Calculated properties

We ran DFT-HSE06 on the Sn–Fe complex (Sn_Si–Feᵢ) in Si (charge +1, spin 3/2, about C2v symmetry, nucleus: Si with 4 Si at 2.34 to 2.41 Å and 1 Fe at 2.77 Å, 2.77 Å from the atom with the most spin, mean of 4 alike) (remark: the isotropic part lacks core polarization) and found that its eigenvalue of A(²⁹Si) closest to zero is -4.48 MHz, its ²⁹Si hyperfine parameter A_2 (principal values ordered by magnitude) is -5.03 MHz and its largest-magnitude principal value of the ²⁹Si hyperfine tensor is -5.76 MHz.